Calculated properties

Calculations on gaseous Zr2(NMe2)8 in the saturated vapor over solid Zr2(NMe2)8 (molecular crystal, space group C2/c, 2 formula units per primitive cell, hypothetical packing copied from the Hf analogue) with r2SCAN+rVV10//rev-vdW-DF2 (remark: the same calculation in rev-vdW-DF2 missed its lab check on differences between like compounds; melting and decomposition are ignored; a very soft mode may overstate the entropy and pressure) yield a mole fraction (at the temperature where the vapor pressure is 1 Torr) of 4.3e-09.

With r2SCAN-D4//rev-vdW-DF2, we obtain for gaseous CuC9H19N2O in the saturated vapor over solid Cu2(C9H19N2O)2 (C9H19N2O has SMILES CCOC(=NC(C)C)[N-]C(C)C) (molecular crystal, space group P21/c, 2 formula units per primitive cell) (remark: the same calculation in rev-vdW-DF2 missed its lab check on differences between like compounds; melting and decomposition are ignored; this method overstates metal-organics' vapor pressures, on average over tenfold; a very soft mode may overstate the entropy and pressure) a mole fraction (at the temperature where the vapor pressure is 1 Torr) of 3.5e-26.

Calculations on gaseous MoCl5 in the saturated vapor over solid Mo2Cl10 (molecular crystal, space group P21/c, 4 formula units per primitive cell) with rev-vdW-DF2 (remark: this method missed its lab check on differences between like compounds; melting and decomposition are ignored; the crystal's vibrations may need more k-points; the crystal's electronic state is unsure; this functional's sublimation energies depend on the pseudopotentials) yield a mole fraction (at the temperature where the vapor pressure is 1 Torr) of 1.

With PBE0-D4//rev-vdW-DF2, we obtain for gaseous Ti2(C8H14NO2)2(OiPr)6 in the saturated vapor over solid Ti2(C8H14NO2)2(OiPr)6 (C8H14NO2 has SMILES COCCN=C(C)C=C(C)[O-]) (molecular crystal, space group P-1, 1 formula unit per primitive cell, hypothetical packing copied from the Zr analogue) (remark: the same calculation in rev-vdW-DF2 missed its lab check on differences between like compounds; melting and decomposition are ignored; this method overstates metal-organics' vapor pressures, on average over tenfold; a very soft mode may overstate the entropy and pressure) a mole fraction (at the temperature where the vapor pressure is 1 Torr) of 1.4e-11.

Calculations on gaseous K4(OSiMe3)4 in the saturated vapor over solid K4(OSiMe3)4 (molecular crystal, space group F-43c, 2 formula units per primitive cell) with PBE0-D4//rev-vdW-DF2 (remark: the same calculation in rev-vdW-DF2 missed its lab check on differences between like compounds; melting and decomposition are ignored; this method overstates metal-organics' vapor pressures, on average over tenfold) yield a mole fraction (at the temperature where the vapor pressure is 1 Torr) of 1.

Calculations on gaseous AlC5H12N in the saturated vapor over solid Al2(C5H10N)2H4 (C5H10N has SMILES C1CC[N-]CC1) (molecular crystal, space group P21/c, 2 formula units per primitive cell) with r2SCAN-D4//rev-vdW-DF2 (remark: the same calculation in rev-vdW-DF2 missed its lab check on differences between like compounds; melting and decomposition are ignored; this method overstates metal-organics' vapor pressures, on average over tenfold) yield a mole fraction (at the temperature where the vapor pressure is 1 Torr) of 1.7e-12.

With r2SCAN+rVV10//rev-vdW-DF2, we obtain for gaseous TiC10H24N2O4 in the saturated vapor over solid Ti2(dmae)4(C2H4O2)2 (C2H4O2 has SMILES [O-]CC[O-]) (molecular crystal, space group P-1, 1 formula unit per primitive cell) (remark: the same calculation in rev-vdW-DF2 missed its lab check on differences between like compounds; melting and decomposition are ignored) a mole fraction (at the temperature where the vapor pressure is 1 Torr) of 0.98.

With PBE0-D4//rev-vdW-DF2, we obtain for gaseous Pb2(hmds)2(OiPr)2 in the saturated vapor over solid Pb2(hmds)2(OiPr)2 (molecular crystal, space group P-1, 1 formula unit per primitive cell) (remark: the same calculation in rev-vdW-DF2 missed its lab check on differences between like compounds; melting and decomposition are ignored; this method overstates metal-organics' vapor pressures, on average over tenfold) a mole fraction (at the temperature where the vapor pressure is 1 Torr) of 1.

Calculations on gaseous InC6H16NO in the saturated vapor over solid In2(dmae)2(Me)4 (molecular crystal, space group Pna21) with r2SCAN-D4//rev-vdW-DF2 (remark: the same calculation in rev-vdW-DF2 missed its lab check on differences between like compounds; melting and decomposition are ignored; this method overstates metal-organics' vapor pressures, on average over tenfold) yield a mole fraction (at the temperature where the vapor pressure is 1 Torr) of 1.7e-05.

Calculations on gaseous Cd2Br4 in the saturated vapor over solid CdBr2 (layered structure, space group R-3m, 1 formula unit per primitive cell) with rev-vdW-DF2 (remark: this method missed its lab check on differences between like compounds; melting and decomposition are ignored; the volume may be wrong, to judge by measurements; this functional's sublimation energies depend on the pseudopotentials) yield a mole fraction (at the temperature where the vapor pressure is 1 Torr) of 0.0027.

Calculations on gaseous AuC10H17N2 in the saturated vapor over solid Au2(C10H17N2)2 (C10H17N2 has SMILES CC1(C)CC2CC(C)(C)[N-]C2=N1) (molecular crystal, space group Pbca, 4 formula units per primitive cell) with PBE0-D4//rev-vdW-DF2 (remark: the same calculation in rev-vdW-DF2 missed its lab check on differences between like compounds; melting and decomposition are ignored; this method overstates metal-organics' vapor pressures, on average over tenfold) yield a mole fraction (at the temperature where the vapor pressure is 1 Torr) of 1.5e-21.

With rev-vdW-DF2, we obtain for gaseous InC7H17O2 in the saturated vapor over solid In2(mmp)2(Me)4 (molecular crystal, space group P21/c, 2 formula units per primitive cell) (remark: this method missed its lab check on differences between like compounds; melting and decomposition are ignored; this method overstates metal-organics' vapor pressures, on average over tenfold; this functional's sublimation energies depend on the pseudopotentials) a mole fraction (at the temperature where the vapor pressure is 1 Torr) of 0.00012.

Calculations on gaseous Bi2Br6 in the saturated vapor over solid BiBr3 (layered structure, space group C2/m, 2 formula units per primitive cell) with r2SCAN-D4//rev-vdW-DF2 (remark: the same calculation in rev-vdW-DF2 missed its lab check on differences between like compounds; melting and decomposition are ignored) yield a mole fraction (at the temperature where the vapor pressure is 1 Torr) of 2.1e-05.

With rev-vdW-DF2, we obtain for gaseous Ga2(C5H10N)2(Me)4 in the saturated vapor over solid Ga2(C5H10N)2(Me)4 (C5H10N has SMILES [NH-]C1CCCC1) (molecular crystal, space group P21, hypothetical packing copied from the Al analogue) (remark: this method missed its lab check on differences between like compounds; melting and decomposition are ignored; this method overstates metal-organics' vapor pressures, on average over tenfold; this functional's sublimation energies depend on the pseudopotentials) a mole fraction (at the temperature where the vapor pressure is 1 Torr) of 1.